Simulation summary

formula & space group & case & method & remark & result \\
\hline
AlN(10-10), with one F on each top Al and one H on each top N & - & recoil ejection of NH from the surface, kick along the outward normal to the group NH as a whole, which has 3 N-Al bonds to the surface and whose N lies 1.60 Å below the highest atom, 0.93 nm² cell at 0 K & r2SCAN+rVV10 on r2SCAN geometries & not checked against measurements & energy to remove a neutral NH fragment to infinity without any relaxation 8.21 eV \\
Al(NMe2)3 adsorbed on Si(100)-(2×1), with one H on each dimer atom & - & coverage 0.85 per nm², reacted: AlC6H19N3 (with H from the surface, on Si) & RPBE-D3//r2SCAN+rVV10 & not checked against measurements; counts from the monomer, though the vapour can be largely dimers; other products may be lower & reactive chemisorption energy, gas-phase reference (negative = exothermic) -1.40 eV \\
GaN & P63mc & Fe on Ga's site at the I2 stacking fault on (0001), charge 0 & PBEsol on r2SCAN geometries & not checked against measurements & segregation energy at the site closest to the fault plane (negative = bound) -0.017 eV; E_seg at the most stable site near the fault, negative for binding -0.019 eV \\
gaseous Ni(vtms)(CO)2 & - & name: dicarbonyl(vinyltrimethylsilane)nickel & ωB97M-V//ωB97X-D3(BJ) & not checked against measurements & EA_vert 0.13 eV; adiabatic electron affinity (AEA) 0.38 eV; vertical detachment energy of the anion 0.71 eV \\